Ti<sub>2</sub>HfNb<sub>2</sub>C<sub>5</sub> (R3m), neutral Hf vacancy (VHf), 40 atoms per supercell, pure elements as reference
functional: r2SCAN meta-GGA
remark: doubtful: the cell's symmetry or starting geometry may have kept it from a lower structure
defect formation enthalpy ΔH<sub>f</sub>: 7.7 eV

W<sub>2</sub>Mo<sub>3</sub>S<sub>4</sub>Se<sub>6</sub> (Cm), neutral S-on-Se antisite defect (SSe) (site 6 of 6), 30 atoms per supercell, pure elements as reference
functional: HSE06+D3(BJ)
remark: doubtful: it includes the strain energy of another functional's geometry
defect formation enthalpy ΔH<sub>f</sub>: -0.4 eV

NbVW<sub>2</sub> (F-43m), neutral Nb-on-W antisite defect (Nb<sub>W</sub>) (next to 4 V and 4 W), 32 atoms per supercell, pure elements as reference
functional: BLYP
remark: doubtful: it includes the strain energy of another functional's geometry
defect formation enthalpy ΔH<sub>f</sub>: 0.4 eV

MgMn<sub>2</sub>Cl<sub>6</sub> (C2/m), neutral Cl vacancy (VCl) (next to 3 Mn), 36 atoms per supercell, pure elements as reference
functional: BEEF-vdW
remark: not the ground state; doubtful: it includes the strain energy of another functional's geometry
defect formation enthalpy ΔH<sub>f</sub>: 3.3 eV

GaAl<sub>5</sub>P<sub>6</sub> (P-4m2), neutral Ga-on-Al antisite defect (GaAl) (site 3 of 3), 48 atoms per supercell, pure elements as reference
functional: AM05
remark: doubtful: it includes the strain energy of another functional's geometry
defect formation enthalpy ΔH<sub>f</sub>: 0.3 eV

GaNbO<sub>4</sub> (I4<sub>1</sub>md), neutral Nb-on-Ga antisite defect (NbGa), 36 atoms per supercell, pure elements as reference
functional: SevenNet-0 (machine-learned potential)
defect formation enthalpy ΔH<sub>f</sub>: -1.6 eV

Y<sub>3</sub>Sc<sub>4</sub>N<sub>7</sub> (R-3m), neutral Y vacancy (VY) (site 1 of 2), 42 atoms per supercell, pure elements as reference
functional: r2SCAN meta-GGA
defect formation enthalpy ΔH<sub>f</sub>: 9.1 eV

Sn2Si4C3Ge3 (Pm), neutral Si vacancy (site 3 of 4), 24-atom cell, from the pure elements
functional: HSE06 hybrid DFT
remark: doubtful: it includes the strain energy of another functional's geometry
defect formation enthalpy ΔH<sub>f</sub>: 0.0 eV

Ca<sub>2</sub>Ag (I4/mcm), neutral Ag vacancy (VAg), 24-atom host supercell, Ag-rich regime
functional: DFT (PBEsol)
defect formation enthalpy ΔH<sub>f</sub>: 0.9 eV

AgCuIn2Se2Te2 (C2), neutral In-on-Te antisite, 32-atom cell, from the pure elements
functional: DFT (PBEsol)
defect formation enthalpy ΔH<sub>f</sub>: 1.4 eV

NaSr<sub>3</sub>RuO<sub>6</sub> (R-3c), neutral Cu at an interstitial site (Cu<sub>i</sub>), 44 atoms per supercell, pure elements as reference
functional: DFT (PBEsol)
remark: not the ground state
defect formation enthalpy ΔH<sub>f</sub>: 2.4 eV

WMoPtAl<sub>9</sub> (P312), neutral Al vacancy (VAl) (site 2 of 4), 36 atoms per supercell, pure elements as reference
functional: HSE06 hybrid DFT
remark: doubtful: it includes the strain energy of another functional's geometry
defect formation enthalpy ΔH<sub>f</sub>: 1.4 eV